Calculated properties

Compound & Symmetry & Case & Theory & Formation enthalpy [eV per atom] \\
\hline
Sr2YSe3 & I4/mmm & - & r2SCAN+rVV10 & -2.22 \\
Ag2AuF & R3m & - & r2SCAN & -0.64 \\
W9C10 & P-6 & no spin & r2SCAN & -0.07 \\
Cd₁₅PdGe₈Si₈P₃₂ & P4̄ & - & r2SCANh & -0.23 \\